Computed values

Al3 N4 Y1 [Cm], Ce replacing Al, an ordered alloy, on the 2a site with 4 N neighbours at a mean 1.96 Å by HSE06 → r_min(Ce–N), charge state q = +1 2.17 Å, displacement of Ce from the lattice site in charge state +1 0.03 Å, r_min(Ce–N), charge state q = 0 2.29 Å, displacement of Ce from the lattice site in charge state 0 0.04 Å, r_min(Ce–N), charge state q = -3 2.29 Å, displacement of Ce from the lattice site in charge state -3 0.18 Å